Calculated properties

Crystal, Symmetry, Case, Theory, Remark, Result
ordered PbSnSe₀.₅Te₁.₅, C2/m, "Cl(Te) (next to 4 Pb and 2 Sn), dopant: Cl, 16.7%", HSE, -, calculated energy gap between occupied and unoccupied states 0.000 eV
ordered SrMg₁.₅Cd₀.₅SbBi, Cm, -, r²SCAN, -, heat of formation -0.78 eV atom⁻¹
BaCoTaO₅, C2/c, "(110) surface plane, 10.6 Å thin film", HSE, -, calculated energy band gap 3.03 eV
Nb₃Te₅, P1, "neutral V(Te) (site 7 of 10), Te-rich limit, 32-atom supercell", r²SCAN, -, formation enthalpy 2.94 eV
TiTa₄NbC₆, Pmm2, -, HSE, -, mean density of states in a window of roughly ±0.4 eV centred on EF 0.263 states/eV per atom
BaSr3Zn2, C2/m, "neutral Sr vacancy (site 3 of 3), 36-atom cell, from the pure elements", r2SCAN+SOC, doubtful: it includes the strain energy of another functional's geometry, formation enthalpy 1.17 eV
TaNbMoMn, F-43m, "(110) surface plane, 6.6 Å thin film", r²SCAN, -, mean nearest-neighbour distance 2.684 Å; film thickness measured between the outermost atomic centers 4.449 Å; shortest nearest-neighbor distance 2.653 Å
Ca₂AuGa, Fm-3m, -, DFT-LDA, -, mean density of states in a window of roughly ±0.2 eV centred on EF 0.584 states/eV per atom; average electron speed at the Fermi level 7.388 10⁵ m/s
Al2BP3, Cm, "neutral Al-on-P antisite (site 2 of 6), 72-atom cell, from the pure elements", DFT-LDA, doubtful: it includes the strain energy of another functional's geometry, formation enthalpy 2.56 eV
Mg2Zn3S3Te2, R3m, "(11-20) surface, 4.1 Å film", GGA-PBEsol, -, E_surf 0.34 J m-2
KInS, Cmcm, -, r²SCAN, -, heat of formation -0.96 eV atom⁻¹
HgBi₂, P-3m1, -, HSE, doubtful, average electron speed at the Fermi level 7.310 10⁵ m/s
Y₂CuAl₃, P3m1, "(11-20) surface plane, 8.9 Å thin film", BEEF-vdW, -, mean density of states in a window of roughly ±0.2 eV centred on EF 0.745 states/eV per atom
MnFeCo₆Ni₆, P-6, -, HSE, -, calculated energy band gap 0.00 eV
Bi₂O₂Se, I4/mmm, "Ru(Bi), 1 out of 18", r²SCAN, "doubtful: the run may have ended in a false, metastable or unconverged electronic or spin state", average distance from the dopant site to its 4 nearest neighbors 2.612 Å
TiVO₄, I4₁md, "F(O) (next to 1 Ti and 2 V), 1 out of 24", r²SCAN, -, unit cell dimension a 6.458 Å; lattice parameter c 5.886 Å; average distance from the dopant site to its 3 nearest neighbors 2.136 Å; change in average atomic volume 0.979 %